According to r²SCAN+rVV10, the reaction Si-N + HBr → Si-Br + H-N of one molecule with one Si-N bond in amorphous SiOCN with 11 at.% H (Si40O40N18C10H14 model) (at one 1.78 Å bond picked as typical, with the attacked Si bonded to 1 O, 2 N and 1 C, and the leaving N to 3 Si at angles of 109° and 126° to the bond, in the product) (remark: the glass is a bond-switching model; the attacked bond doesn't fully break) has a distance from the attacked Si to the leaving N of 1.93 Å, a distance from the attacked Si to the molecule's Br of 2.59 Å, a distance from the molecule's Br to the transferred H of 2.77 Å and a distance from the leaving N to the transferred H of 1.05 Å.